First-principles data

At the DFT-r2SCAN level, TiV5C6 (C2/m) shows a Ti-site V_zz of -0.29 ×10²¹ V/m², an EFG asymmetry parameter η at the Ti site of 0.08, an absolute value of the nuclear quadrupole coupling constant of titanium of 1.72 MHz and a highest Ti NQR frequency of 0.368 MHz.

At the DFT-r2SCAN level, YPt3P (P4mm) shows an Y-site V_zz of 3.23 ×10²¹ V/m², an EFG asymmetry parameter η at the Y site of 0.00, a P-site V_zz of -1.85 ×10²¹ V/m² and an EFG asymmetry parameter η at the P site of 0.00.

At the r2SCAN+rVV10 level, Mg2P2Se6 (R-3) shows a Mg-site V_zz of -0.21 ×10²¹ V/m², an EFG asymmetry parameter η at the Mg site of 0.00, an absolute value of the nuclear quadrupole coupling constant of magnesium of 1.01 MHz, a highest Mg NQR frequency of 0.303 MHz, a P-site V_zz of -0.122 ×10²¹ V/m² and an EFG asymmetry parameter η at the P site of 0.00.

According to r2SCAN+rVV10, NH4BC4N4 (I41/a) has a B-site V_zz of 0.00 ×10²¹ V/m².

At the DFT-r2SCAN level, Ba3O(CO4) (I4/mcm) shows a C-site V_zz of -0.012 ×10²¹ V/m² and an EFG asymmetry parameter η at the C site of 0.00.

At the r2SCAN+rVV10 level, KTl2BS3 (P21/m) shows a K-site V_zz of 1.11 ×10²¹ V/m², an EFG asymmetry parameter η at the K site of 0.63, an absolute value of the nuclear quadrupole coupling constant of potassium of 1.61 MHz, a highest K NQR frequency of 0.857 MHz, a Tl-site V_zz of 11.7 ×10²¹ V/m² and an EFG asymmetry parameter η at the Tl site of 0.97.

According to DFT-r2SCAN, Th3Ge2 (P4/mbm) has a Ge-site V_zz of 7.73 ×10²¹ V/m², an EFG asymmetry parameter η at the Ge site of 0.06, an absolute value of the nuclear quadrupole coupling constant of germanium of 36.6 MHz and a highest Ge NQR frequency of 6.10 MHz.

According to r2SCAN+rVV10, LiSrGdSe3 (C2/m) has a Li-site V_zz of -0.11 ×10²¹ V/m², an EFG asymmetry parameter η at the Li site of 0.36, an absolute value of the nuclear quadrupole coupling constant of lithium of 0.107 MHz, a highest Li NQR frequency of 0.054 MHz, a Sr-site V_zz of 2.94 ×10²¹ V/m² and an EFG asymmetry parameter η at the Sr site of 0.21.

At the DFT-r2SCAN level, Y9Mg3C2 (P-3m1) shows a C-site V_zz of 0.08 ×10²¹ V/m² and an EFG asymmetry parameter η at the C site of 0.00.

At the DFT-r2SCAN level, LaPd5Ga7 (Imm2) shows a La-site V_zz of 6.19 ×10²¹ V/m², an EFG asymmetry parameter η at the La site of 0.88, an absolute value of the nuclear quadrupole coupling constant of lanthanum of 30.8 MHz and a highest La NQR frequency of 6.06 MHz.

At the r2SCAN+rVV10 level, Sr2YPd3Sb4 (P-4m2) shows a Sr-site V_zz of 2.42 ×10²¹ V/m², an EFG asymmetry parameter η at the Sr site of 0.36, an absolute value of the nuclear quadrupole coupling constant of strontium of 17.9 MHz, a highest Sr NQR frequency of 2.94 MHz, an Y-site V_zz of 0.24 ×10²¹ V/m² and an EFG asymmetry parameter η at the Y site of 0.00.

According to r2SCAN+rVV10, Rb2PdVS4 (Fddd) has a Rb-site V_zz of 3.74 ×10²¹ V/m², an EFG asymmetry parameter η at the Rb site of 0.77, an absolute value of the nuclear quadrupole coupling constant of rubidium of 12.1 MHz, a highest Rb NQR frequency of 6.60 MHz, a V-site V_zz of 2.26 ×10²¹ V/m² and an EFG asymmetry parameter η at the V site of 0.77.